First-principles data

| Crystal | Space group | System | Theory | Result |
|---|---|---|---|---|
| InGa₂BSb₃P | Cm | +2% (010) biaxial strain | r²SCAN | lowest zone-center optical phonon frequency (negative if imaginary) 40.61 cm-1 |
| Li₅H₄F | R-3m | - | GGA-PBEsol | ε_s 12.4 |